Simulation summary

harmonic transition-state theory on RPBE//rev-vdW-DF2 gives the reaction Zn(C2H5)(acac)* → Zn(acac)* + C2H5* on Rh(111) (acac: acetylacetonate) (remark: the reactant is unbound in this method, so this means little) a log10 of the forward rate constant in s⁻¹ (200 °C) of 12.6, a log10 of the forward rate constant in s⁻¹ (300 °C) of 12.6 and a log10 of the forward rate constant in s⁻¹ (400 °C) of 12.6.
harmonic transition-state theory on optB88-vdW//rev-vdW-DF2 gives the reaction NH₃* + O* → NH₂* + OH* on the Al/Co-terminated CoAl(110) surface (remark: the same calculation in rev-vdW-DF2 missed its lab check on barriers; a lower minimum lies just before the saddle) a log10 of the forward rate constant in s⁻¹ (200 °C, per site at unit coverages) of 3.7, a log10 of the forward rate constant in s⁻¹ (300 °C, per site at unit coverages) of 5.2 and a log10 of the forward rate constant in s⁻¹ (400 °C, per site at unit coverages) of 6.2.
harmonic transition-state theory on RPBE//rev-vdW-DF2 gives the surface step Ru(C₂H₅)* + O* → Ru(C₂H₄)* + OH* on the (101̄5) face of ruthenium a log10 of the forward rate constant in s⁻¹ (200 °C, per site at unit coverages) of 1.1, a log10 of the forward rate constant in s⁻¹ (300 °C, per site at unit coverages) of 3.3, a log10 of the forward rate constant in s⁻¹ (400 °C, per site at unit coverages) of 4.8 and a log10 of the backward rate constant in s⁻¹ (300 °C, per site at unit coverages) of 2.6.
harmonic transition-state theory on optB88-vdW//rev-vdW-DF2 predicts that Mo(PF₃)₆* → Mo(PF₃)₅* + PF₃* on the Si-terminated (101̄1) surface of hexagonal MoSi₂ (remark: the same calculation in rev-vdW-DF2 missed its lab check on barriers) has a log10 of the forward rate constant in s⁻¹ (200 °C) of 0.2, a log10 of the forward rate constant in s⁻¹ (300 °C) of 2.5, a log10 of the forward rate constant in s⁻¹ (400 °C) of 4.1, a log10 of the backward rate constant in s⁻¹ (300 °C, per site at unit coverages) of -1.8 and a log10 of the reaction probability per collision from the gas (300 °C) of -10.0.
harmonic transition-state theory on optB88-vdW//rev-vdW-DF2 gives MoN_ads → Mo_ads + N_ads on the (110) surface of molybdenum (remark: the same calculation in rev-vdW-DF2 missed its lab check on barriers) a log10 of the forward rate constant in s⁻¹ (200 °C) of 7.9, a log10 of the forward rate constant in s⁻¹ (300 °C) of 8.8, a log10 of the forward rate constant in s⁻¹ (400 °C) of 9.4 and a log10 of the backward rate constant in s⁻¹ (300 °C, per site at unit coverages) of 8.5.
harmonic transition-state theory on r2SCAN+rVV10//rev-vdW-DF2 predicts that CCH₂CHC(ads) → CCHCHC(ads) + H(ads) on the Ir(211) surface (remark: the same calculation in rev-vdW-DF2 missed its lab check on barriers) has a log10 of the forward rate constant in s⁻¹ (200 °C) of 4.4, a log10 of the forward rate constant in s⁻¹ (300 °C) of 5.9, a log10 of the forward rate constant in s⁻¹ (400 °C) of 7.0 and a log10 of the backward rate constant in s⁻¹ (300 °C, per site at unit coverages) of 1.8.
harmonic transition-state theory on optB88-vdW//rev-vdW-DF2 predicts that the reaction Al(C2H5)3* + ScBr3* → Al(C2H5)3Br* + ScBr2* on Al/Sc-terminated Al3Sc(111) (remark: the same calculation in rev-vdW-DF2 missed its lab check on barriers; the saddle is only one stage's, and another may be higher; DFT didn't follow the whole path) has a log10 of the forward rate constant in s⁻¹ (200 °C, per site at unit coverages) of -3.9, a log10 of the forward rate constant in s⁻¹ (300 °C, per site at unit coverages) of -1.2, a log10 of the forward rate constant in s⁻¹ (400 °C, per site at unit coverages) of 0.7 and a log10 of the backward rate constant in s⁻¹ (300 °C, per site at unit coverages) of 7.4.
harmonic transition-state theory on r2SCAN+rVV10//rev-vdW-DF2 gives the reaction Ti(CH3)* → Ti* + CH3* on N/Ti-terminated TiN(100) (remark: the same calculation in rev-vdW-DF2 missed its lab check on barriers) a log10 of the forward rate constant in s⁻¹ (200 °C) of -0.1, a log10 of the forward rate constant in s⁻¹ (300 °C) of 2.3, a log10 of the forward rate constant in s⁻¹ (400 °C) of 3.9 and a log10 of the backward rate constant in s⁻¹ (300 °C, per site at unit coverages) of 11.7.
harmonic transition-state theory on r2SCAN+rVV10//rev-vdW-DF2 gives the reaction SiH3OCH(CH2N(CH3)2)(CH3)* → SiH2OCH(CH2N(CH3)2)(CH3)* + H* on Ni/Si-terminated NiSi(010) (axes b < a < c) (remark: the same calculation in rev-vdW-DF2 missed its lab check on barriers; it probably has a faster way to split) a log10 of the forward rate constant in s⁻¹ (200 °C) of 12.6, a log10 of the forward rate constant in s⁻¹ (300 °C) of 12.7, a log10 of the forward rate constant in s⁻¹ (400 °C) of 12.8, a log10 of the backward rate constant in s⁻¹ (300 °C, per site at unit coverages) of 4.6 and a log10 of the reaction probability per collision from the gas (300 °C) of 0.0.
harmonic transition-state theory on r2SCAN+rVV10//rev-vdW-DF2 gives CH₃CH₂CH₂* → CH₃CHCH₂* + H* on the N-terminated ε-TaN(101̄1) surface (remark: the same calculation in rev-vdW-DF2 missed its lab check on barriers) a log10 of the forward rate constant in s⁻¹ (200 °C) of 10.7, a log10 of the forward rate constant in s⁻¹ (300 °C) of 11.1, a log10 of the forward rate constant in s⁻¹ (400 °C) of 11.4 and a log10 of the backward rate constant in s⁻¹ (300 °C, per site at unit coverages) of 2.4.
harmonic transition-state theory on r2SCAN+rVV10//rev-vdW-DF2 predicts that the dissociation of adsorbed TiI3 into adsorbed TiI2 and I on Si/Ti-terminated C54 TiSi2(131) (a < b < c setting) (remark: the same calculation in rev-vdW-DF2 missed its lab check on barriers) has a log10 of the forward rate constant in s⁻¹ (200 °C) of 10.9, a log10 of the forward rate constant in s⁻¹ (300 °C) of 11.2, a log10 of the forward rate constant in s⁻¹ (400 °C) of 11.4 and a log10 of the backward rate constant in s⁻¹ (300 °C, per site at unit coverages) of 8.9.
harmonic transition-state theory on optB88-vdW//rev-vdW-DF2 gives the bond scission of adsorbed Co(CH₂CHCH₂)(CO) that gives Co(CH₂CHCH₂)* and CO* on the Si-terminated (111) surface of CoSi₂ (remark: the same calculation in rev-vdW-DF2 missed its lab check on barriers) a log10 of the forward rate constant in s⁻¹ (200 °C) of 8.5, a log10 of the forward rate constant in s⁻¹ (300 °C) of 9.3, a log10 of the forward rate constant in s⁻¹ (400 °C) of 9.8 and a log10 of the backward rate constant in s⁻¹ (300 °C, per site at unit coverages) of 5.4.